Calculations on YIrAl4Ge2 [R-3m] with DFT (r2SCAN) yield an elastic shear modulus of 55.2 GPa, an E-modulus of 140 GPa, a transverse contraction ratio of 0.27, a mass density of 5.77 g cm⁻³, an inverse volume compressibility of 99.3 GPa and an AU of 0.27. Calculations on LaZn3P3 [P63/m] with DFT (r2SCAN) yield an occupied P 3p band centre relative to the VBM of -2.75 eV. Calculations on tetragonal NiRh₉Pt₂ [P4/mmm] with DFT (r2SCAN) yield a volume magnetization μ0M of 0.25 T and a degree of spin polarisation at the Fermi energy of -5 %. Calculations on orthorhombic Y₅Al₂Sb₂ [Cmce] with r²SCAN+rVV10 yield an Y 4d PDOS per atom integrated over occupied states of 2.0, an yttrium 4d band centre (filled states only, Fermi level at zero) of -2.02 eV, an Al 3p PDOS per atom integrated over occupied states of 2.6, an aluminum 3p band centre (filled states only, Fermi level at zero) of -1.64 eV, a Sb 5s PDOS per atom integrated over occupied states of 1.5 and an antimony 5s band centre (filled states only, Fermi level at zero) of -9.68 eV. With DFT (r2SCAN), we obtain for Y4MgAg3 [Pmmm] a main component Vzz of the EFG tensor at Mg of -0.54 ×10²¹ V/m², an EFG asymmetry (Mg) of 0.61, a Mg quadrupolar coupling constant CQ (absolute value) of 2.60 MHz and a frequency of the uppermost Mg NQR line of 0.734 MHz. With DFT (r2SCAN), we obtain for tetragonal Y₄MgZn₅ [P4/mmm] an ε′(633 nm) of -4.7 and an ε2 at 633 nm of 18. Calculations on rock-salt RbCl with r²SCAN+rVV10 yield an E_hull of 0.0 meV per atom, a cohesive energy (E_coh) of 3.35 eV per atom and a mass density of 2.86 g cm⁻³. When RbCl (Fm-3m) is measured, the cohesive energy is 3.17 eV per atom (NaCl structure) and the density is 2.76 g/cm³ (NaCl type). With DFT (r2SCAN), we obtain for GaGe4V20S40 [I-4] a volume magnetization μ0M of 0.050 T. Calculations on LiH2PO3 [Pna21] with DFT (r2SCAN) yield an electron effective mass along c of 2.2 m_0, an electron effective mass along b of 3.5 m_0 and a me*[100] of 17 m_0. Calculations on CaLaAg4 [Imm2] with DFT (r2SCAN) yield an ε′(633 nm) of -8.8 and an ε2 at 633 nm of 11. Calculations on triclinic Tl₂Se₂O₅ [P1] with DFT (r2SCAN) yield a volume of 20.4 Å³/atom. Calculations on monoclinic SrBrCl [P2₁/m] with r²SCAN+rVV10 yield a volume of 31.9 Å³/atom.